Computed values

At the PBEsol on rescaled r2SCAN geometries level, a freestanding 0.67 nm thick membrane with (110) surface orientation, made of W (space group No. 229) (slab of 3 atomic layers, ordered Cl adlayer (7 atoms/nm²) on the top surface, 300 K, transport along [001]) (remark: not checked against measurements; the adsorbed atoms are so close that they probably repel and overlap) shows a ballistic conductance per width G/W at -0.2 eV relative to the Fermi level of 8.51 G₀/nm, a ballistic conductance per width G/W at -0.1 eV relative to the Fermi level of 8.22 G₀/nm, a ballistic conductance per width G/W at +0.1 eV relative to the Fermi level of 8.49 G₀/nm and a ballistic conductance per width G/W at +0.2 eV relative to the Fermi level of 8.23 G₀/nm. At the RPBE on rescaled r2SCAN geometries level, a free-standing 0.73 nm thick (111) film of Mo (space group Im-3m) (8 atomic layers, with 5.8 N atoms/nm² adsorbed in an ordered layer on the top face, 300 K, current along [1-21]) (remark: not checked against measurements) shows a width-normalized ballistic conductance of 4.04 G₀/nm, a Sharvin conductance per unit cross section GSh/A of 0.427 ×10¹⁵ S/m², a ballistic conductance per unit area relative to bulk of 0.353, a fraction of bulk conductivity at the same constant scattering time of 0.114 and a ballistic conductance relative to the clean film along the same crystal direction of 0.561. According to RPBE on rescaled r2SCAN geometries, a free-standing 0.44 nm thick (111) film of Rh (space group Fm-3m) (2 atomic layers, 300 K, current along [10-1]) (remark: not checked against measurements; the relaxation wasn't fully converged) has a width-normalized ballistic conductance of 11.5 G₀/nm, a Sharvin conductance per unit cross section GSh/A of 2.00 ×10¹⁵ S/m², a ballistic conductance per unit area relative to bulk of 0.886 and a fraction of bulk conductivity at the same constant scattering time of 0.665. According to RPBE on rescaled r2SCAN geometries, a freestanding 4.02 nm thick membrane with (100) surface orientation, made of NTi (space group No. 225) (conduction along [011] at 300 K, 19 atomic planes thick) (remark: not checked against measurements) has a ballistic conductance per width G/W at -0.2 eV relative to the Fermi level of 57.8 G₀/nm, a ballistic conductance per width G/W at -0.1 eV relative to the Fermi level of 60.3 G₀/nm, a ballistic conductance per width G/W at +0.1 eV relative to the Fermi level of 63.9 G₀/nm and a ballistic conductance per width G/W at +0.2 eV relative to the Fermi level of 67.4 G₀/nm. At the RPBE on rescaled r2SCAN geometries level, a freestanding 1.17 nm thick membrane with (11-20) surface orientation, made of CW (space group No. 187) (conduction along [0001] at 300 K, 8 atomic planes thick) (remark: not checked against measurements; functionals differ widely on its moments) shows a width-normalized ballistic conductance of 7.02 G₀/nm, a Sharvin conductance per unit cross section GSh/A of 0.463 ×10¹⁵ S/m², a ballistic conductance per unit area relative to bulk of 2.03, a fraction of bulk conductivity at the same constant scattering time of 1.49 and a majority-spin ballistic conductance fraction G_maj/(G_maj + G_min) of 62 %. At the r²SCAN level, a freestanding 0.59 nm thick membrane with (101) surface orientation, made of Si2W (space group No. 139) (6-atomic-layer slab, both surfaces Si-terminated, unrelaxed spacing of 0.99 Å to the subsurface W layer, T = 300 K, transport along [010]) (remark: not checked against measurements) shows a width-normalized ballistic conductance of 6.57 G₀/nm, a Sharvin conductance per unit cross section GSh/A of 0.857 ×10¹⁵ S/m², a ballistic conductance per unit area relative to bulk of 6.66 and a fraction of bulk conductivity at the same constant scattering time of 3.49. According to PBEsol on rescaled r2SCAN geometries, a freestanding 3 nm thick membrane with (101) surface orientation, made of Al2Cu (space group No. 140) (48-atomic-layer slab, both surfaces Al-terminated, unrelaxed spacing of 0.34 Å to the subsurface Cu layer, T = 300 K, transport along [010]) (remark: not checked against measurements) has a width-normalized ballistic conductance of 22.9 G₀/nm, a Sharvin conductance per unit cross section GSh/A of 0.590 ×10¹⁵ S/m², a ballistic conductance per unit area relative to bulk of 0.618 and a fraction of bulk conductivity at the same constant scattering time of 0.396. At the r2SCAN on rescaled PBEsol geometries level, a free-standing 1.19 nm thick (0001) film of Co (space group P63/mmc) (6 atomic layers, 300 K, current along [1-100]) (remark: not checked against measurements; a lower magnetic state may have been missed) shows a width-normalized ballistic conductance of 14.9 G₀/nm, a Sharvin conductance per unit cross section GSh/A of 0.963 ×10¹⁵ S/m², a ballistic conductance per unit area relative to bulk of 0.936, a fraction of bulk conductivity at the same constant scattering time of 1.11 and a majority-spin ballistic conductance fraction G_maj/(G_maj + G_min) of 55 %. According to PBEsol, a freestanding 2.26 nm thick membrane with (111) surface orientation, made of Pt (space group No. 225) (conduction along [1-21] at 300 K, 10 atomic planes thick) (remark: not checked against measurements) has a width-normalized ballistic conductance of 53.3 G₀/nm, a Sharvin conductance per unit cross section GSh/A of 1.83 ×10¹⁵ S/m², a ballistic conductance per unit area relative to bulk of 0.844 and a fraction of bulk conductivity at the same constant scattering time of 0.697. According to PBEsol on rescaled r2SCAN geometries, a freestanding 0.56 nm thick membrane with (001) surface orientation, made of NiSi (space group No. 62) (8-atomic-layer slab, both surfaces Si-terminated, unrelaxed spacing of 0.59 Å to the subsurface Ni layer, T = 300 K, transport along [010]) (remark: not checked against measurements; a slightly lower magnetic state may exist) has a width-normalized ballistic conductance of 6.65 G₀/nm, a Sharvin conductance per unit cross section GSh/A of 0.927 ×10¹⁵ S/m², a ballistic conductance per unit area relative to bulk of 1.61 and a fraction of bulk conductivity at the same constant scattering time of 1.37. According to r²SCAN, a freestanding 1.77 nm thick membrane with (110) surface orientation, made of Cu (space group No. 225) (conduction along [001] at 300 K, 14 atomic planes thick) (remark: not checked against measurements) has a ballistic conductance per width G/W at -0.2 eV relative to the Fermi level of 21.5 G₀/nm, a ballistic conductance per width G/W at -0.1 eV relative to the Fermi level of 21.7 G₀/nm, a ballistic conductance per width G/W at +0.1 eV relative to the Fermi level of 22.7 G₀/nm and a ballistic conductance per width G/W at +0.2 eV relative to the Fermi level of 22.8 G₀/nm. At the RPBE on rescaled r2SCAN geometries level, a freestanding 2.96 nm thick membrane with (101) surface orientation, made of MoSi2 (space group No. 139) (30-atomic-layer slab, both surfaces Si-terminated, unrelaxed spacing of 0.99 Å to the subsurface Mo layer, T = 300 K, transport along [1-1-1]) (remark: not checked against measurements) shows a width-normalized ballistic conductance of 8.63 G₀/nm, a Sharvin conductance per unit cross section GSh/A of 0.224 ×10¹⁵ S/m², a ballistic conductance per unit area relative to bulk of 1.54 and a fraction of bulk conductivity at the same constant scattering time of 0.852.